{"compound": "BaIn2Ge2", "space_group": "I4/mmm", "method": "r2SCAN", "ħω_p [eV]": 6.00, "rms electron group velocity at EF [×10⁵ m/s]": 11.1, "ρ0 × λ [×10⁻¹⁶ Ω m²]": 16.2, "ħω_p,min [eV]": 2.15, "maximum plasma energy ħω_p [eV]": 7.19, "ρ × λ (best axis) [×10⁻¹⁶ Ω m²]": 11.6}
{"compound": "cubic HfRuRhGa", "space_group": "F-43m", "method": "r2SCAN", "single-crystal elastic constant C11 [GPa]": 357, "single-crystal elastic constant C12 [GPa]": 146, "single-crystal elastic constant C44 [GPa]": 109}
{"compound": "monoclinic Pd2Pt2Sn", "space_group": "C2/m", "method": "r2SCAN", "single-crystal elastic constant C46 [GPa]": -2.4}
{"compound": "LaMgCd2", "space_group": "Fm-3m", "method": "r2SCAN", "ħω_p [eV]": 4.82, "rms electron group velocity at EF [×10⁵ m/s]": 7.65, "ρ0 × λ [×10⁻¹⁶ Ω m²]": 16.3}
{"compound": "rhombohedral V2GaC", "space_group": "R-3m", "method": "r2SCAN", "single-crystal elastic constant C11 [GPa]": 326, "single-crystal elastic constant C12 [GPa]": 74.5, "single-crystal elastic constant C13 [GPa]": 95.6, "single-crystal elastic constant C33 [GPa]": 317, "single-crystal elastic constant C44 [GPa]": 71.9, "single-crystal elastic constant C14 [GPa]": 10.5}
{"compound": "monoclinic C12H20N2O2", "space_group": "C2/c", "method": "r²SCAN+rVV10 shifted to the HSE06 gap", "refractive index at 589 nm in a direction 8° from the a axis": 1.60, "n (E ∥ b, λ = 589 nm)": 1.60, "refractive index at 589 nm approximately along c*": 1.68}
{"compound": "monoclinic VPoS2", "space_group": "C2/m", "method": "r²SCAN+rVV10", "N(EF) with SOC [per eV per atom]": 0.35}
{"compound": "orthorhombic CsBrF4", "space_group": "Immm", "method": "r2SCAN", "number of 5p electrons per cesium atom in filled states": 6.0, "VBM-referenced center of mass of the occupied Cs 5p partial DOS [eV]": -5.69, "number of 4p electrons per bromine atom in filled states": 3.3, "VBM-referenced center of mass of the occupied Br 4p partial DOS [eV]": -4.09, "number of 2p electrons per fluorine atom in filled states": 5.5, "VBM-referenced center of mass of the occupied F 2p partial DOS [eV]": -3.06}
{"compound": "rhombohedral AgAu4Zn10", "space_group": "R-3m", "method": "r2SCAN", "optical absorption per unit volume of a small spherical particle in water between 400 and 700 nm [μm²/μm³]": 18, "optical absorption per unit volume of a small spherical particle in water between 700 and 1350 nm [μm²/μm³]": 1.7}
{"compound": "Sc3Al", "space_group": "Pm-3m", "method": "r2SCAN", "reflectivity for light of wavelength 450 nm [%]": 43, "reflectivity for light of wavelength 550 nm [%]": 57, "reflectivity for light of wavelength 633 nm [%]": 60, "reflectivity for light of wavelength 650 nm [%]": 60}
{"compound": "CsCoO2", "space_group": "Cmce", "method": "r²SCAN+U", "E(VB) − E(VB−1) in the spin channel of the valence-band maximum [eV]": 0.11}
{"compound": "orthorhombic NbGaGe", "space_group": "Cmcm", "method": "r2SCAN", "single-crystal elastic constant C44 [GPa]": 102, "single-crystal elastic constant C55 [GPa]": 141, "single-crystal elastic constant C66 [GPa]": 88.0}